Calculated properties

Compound  Symmetry  System  Method  Result
tetragonal Ca2ZrPd9 intermetallic  P4/mmm, tetragonal  neutral interstitial Pd, 24-atom cell, μi = μi(pure element)  PET-OMat-S (machine-learned potential)  formation energy E_f 1.80 eV
trigonal PdNiIn3 intermetallic  P-3m1, trigonal  (10-10) surface, thickness t = 15.4 Å  HSEsol  work function Φ 4.49 eV
trigonal TaSi3C4  P3m1, trigonal  C-site N (site 3 of 4), site fraction 1/16  DFT (PBEsol)  ΔE_sub -1.12 eV
zircon-type LuVO4  I41/amd  Zn substituting for V, 1 in 6  DFT (PBEsol)  total spin magnetic moment of the cell 3 μ_B; largest single-site spin moment (m_max) 0.509 μ_B